Within vdW-DF-cx, HfW3C2 [P63/mmc, #194] is found to have an enthalpy of formation of 0.1 eV atom⁻¹.

Mg3SiO5 [R3m, #160] was studied in LAK (remark: doubtful: it includes the strain energy of another functional's geometry), where its enthalpy of formation equals -2.9 eV atom⁻¹.